Simulation summary

Ga on Si's site in 3C-SiC in F-43m (charge -1, no free-carrier scattering, 1e20 defects/cm³) was studied in PBEsol (partly with r²SCAN force constants) + T-matrix and Boltzmann transport (remark: the same calculation in r2SCAN missed its lab check on dopants that give free carriers), where its mean phonon-defect scattering rate from the mass change alone (2 THz) equals 0.19 ns⁻¹, its mean phonon-defect scattering rate from the mass change alone (3 THz) equals 1.2 ns⁻¹, its mean phonon-defect scattering rate from the mass change alone (4 THz) equals 5.9 ns⁻¹, its mean phonon-defect scattering rate from the mass change alone (6 THz) equals 110 ns⁻¹, its mean phonon-defect scattering rate from the mass change alone (8 THz) equals 95 ns⁻¹ and its mean phonon-defect scattering rate from the mass change alone (12 THz) equals 48 ns⁻¹.